A beryllium atom occupying a boron lattice site in zinc-blende BAs ([defect] = 1×10²⁰ cm⁻³, q = -1, ignoring scattering from mobile carriers) was studied in HSE06 (partly with r²SCAN force constants) + T-matrix and Boltzmann transport (remark: the same calculation in r2SCAN missed its lab check on dopants that give free carriers), where its decrease in the lattice contribution to the thermal conductivity at 300 K equals 81 % and its 300 K thermal resistivity rise due to defects equals 2.5 m K/kW.